Simulation summary

cubic MgTiCuZn in F-43m, No. 216
functional: DFT-PBEsol
heat of formation: -0.1 eV atom⁻¹

ScZr4Cu in P4/mmm
functional: r2SCAN+SOC
heat of formation: 0.0 eV atom⁻¹

hexagonal TaAuCo in P6_3/mmc, No. 194
functional: DFT-r2SCAN
heat of formation: 0.1 eV atom⁻¹

rhombohedral NaRhBr6 in R-3, No. 148
functional: rMS-RPBEl
heat of formation: -0.4 eV atom⁻¹

AgCuCdPbSe4 in I-4
functional: DFT-PBEsol
heat of formation: -0.2 eV atom⁻¹

hexagonal MoPtSe4 in P-6m2, No. 187
functional: DFT-r2SCAN
remark: doubtful: it includes the strain energy of another functional's geometry
heat of formation: -0.3 eV atom⁻¹

cubic TiRhCu4 in F-43m, No. 216
functional: DFT (LDA)
heat of formation: -0.2 eV atom⁻¹

WNb3C3 in R3m
functional: optB86b-vdW
heat of formation: -0.5 eV atom⁻¹

trigonal Mo5W4 in P-3m1, No. 164
functional: DFT-HSE06
heat of formation: 0.0 eV atom⁻¹

monoclinic Ni5PdB6 in Cm, No. 8
functional: r2SCAN+rVV10
heat of formation: -0.1 eV atom⁻¹

tetragonal Ta2RhNiCu2Al2 in P-4m2, No. 115
functional: DFT-HSE06
heat of formation: -0.4 eV atom⁻¹

trigonal Ru5Ge in P-3m1, No. 164
functional: optPBE-vdW
heat of formation: 0.2 eV atom⁻¹

cubic Mg2HgPb in Fm-3m, No. 225
functional: r2SCAN+D3(BJ)
heat of formation: -0.2 eV atom⁻¹

monoclinic SnCdHgZnS4 in Pm, No. 6
functional: WC
remark: doubtful: it includes the strain energy of another functional's geometry
heat of formation: -0.4 eV atom⁻¹

orthorhombic SiSnO4 in Cmmm, No. 65
functional: RPA@r2SCAN
heat of formation: -2.3 eV atom⁻¹

monoclinic In3GaAl2Sb6 in Cm, No. 8
functional: DFT-PBEsol
heat of formation: -0.1 eV atom⁻¹

orthorhombic H5NBr2 in Imm2, No. 44
functional: vdW-DF3-opt1
heat of formation: -0.6 eV atom⁻¹

tetragonal In3N2P in I-4m2, No. 119
functional: r2SCAN+D3(BJ)
heat of formation: -0.1 eV atom⁻¹

monoclinic BaHfAs2O8 in C2/m, No. 12
functional: DFT-HSE06
heat of formation: -2.4 eV atom⁻¹

Na2ZrCl6 in I4/m
functional: DFT-PBEsol
heat of formation: -1.9 eV atom⁻¹
experiment: Na2ZrCl6 (P-3m1): formation enthalpy = -1835 kJ/mol (298 K)

tetragonal TiRh2Ni in P4/mmm, No. 123
functional: SevenNet-l3i5 (machine-learned potential)
heat of formation: -0.6 eV atom⁻¹

orthorhombic TiNbMo3Al in Amm2, No. 38
functional: PET-MAD-S 1.6 (machine-learned potential)
heat of formation: -0.1 eV atom⁻¹

YCo4Sn in Cmmm
functional: DFT-PBEsol
heat of formation: -0.2 eV atom⁻¹

tetragonal HfNiSi in I4/mmm, No. 139
functional: DFT (LDA)
remark: doubtful: it includes the strain energy of another functional's geometry
heat of formation: -0.9 eV atom⁻¹